Task: estimate the the mean of r2SCAN and BEEF-vdW result for O2 on monolayer molybdenum supported on tungsten (110) at an oxygen coverage of 3/8 monolayer (oxygen placed next to the pair).
Answer: activation energy for O2 dissociation 0.00 eV, O2 dissociative chemisorption energy -7.29 eV and work function before O2 adsorption 5.03 eV

Q: What does BEEF-vdW (Quantum ESPRESSO, free layers: 2, k points: 12, layers: 4, spin orbit: False) give for O2 on O/Os(0001) (3/8 ML O*, remote from the pair)?
A: The activation energy for O2 dissociation is 0.00 eV, the O2 dissociative chemisorption energy is -3.81 eV and the work function before O2 adsorption is 5.85 eV.